Simulation summary

The point defect Mn_{Mg}⁰ (next to 1 Bi, 10 Mg and 1 Mn) in Mg14MnBi (#187) (32-atom host supercell, chemical potentials taken from the elemental phases) was studied in SevenNet-l3i5 (machine-learned potential), where its formation energy equals 0.75 eV. A neutral N vacancy (site 3 of 5) in Ga6N5As (Cm) (24-atom cell, from the pure elements) was studied in PET-OMat-S (machine-learned potential), where its formation energy equals 2.54 eV.